DFT results

Crystal	Symmetry	Theory	Remark	Result
NaTmTi₂O₆	Pmn2₁	r2SCAN+rVV10	-	volume 10.7 Å³/atom
Hg₄NbCl₆	P3̄1m	r2SCAN+rVV10	-	density 6.75 g/cm³; energy above competing phases 27 meV/atom; cohesive energy 2.58 eV/atom; states at Fermi level 0.12 per eV per atom
Ag₂SrSnS₄	I222	r²SCAN	-	electron effective mass 0.32 m_e
half-Heusler LiZnSb	-	r2SCAN+rVV10	-	magnetic moment 0.00 μB/atom
SrTeO4	P2/c	HSE	-	calculated band gap 3.90 eV
ordered Hg₀.₅Cd₀.₅S	Ibam	r2SCAN+rVV10	-	magnetic moment 0.00 μB/atom
YIrC	P42/mmc	r2SCAN+rVV10, from the Fermi surface	-	mean plasma frequency 4.89 eV
Cs₂UO₄	I4/mmm	r2SCAN+rVV10	-	volume 20.2 Å³/atom
CuNiV₂O₆	P1	r2SCAN+U	-	volume 9.9 Å³/atom
Ba₄LaSbTe₄	I4/mmm	r2SCAN+rVV10	-	magnetic moment 0.00 μB/atom
Ba₃SnN	Cmme	a learned potential, on a structure that the potential relaxed and DFT didn't	-	volume by a learned potential, on a structure that it relaxed and DFT didn't 30.44 Å³ per atom; formation energy by a learned potential, on a structure that it relaxed and DFT didn't -0.521 eV per atom; energy above rivals by a learned potential, on a structure that it relaxed and DFT didn't 158 meV per atom
Ca₂MgNi₃N₃	Amm2	r²SCAN	the magnetic order is undecided	magnetic moment 0.10 μB/atom